First-principles data

## Nb2Ru [I4/mmm]
r²SCAN results
density of states within about 0.2 eV of the Fermi energy: 0.858 states/eV per atom
mean Fermi speed: 4.176 10⁵ m/s

## MgPd3Au3 [P6_3/m, #176], (10-11) facet, 7.6 Å film
GGA-PBEsol results
density of states within about 0.2 eV of the Fermi energy: 0.371 states/eV per atom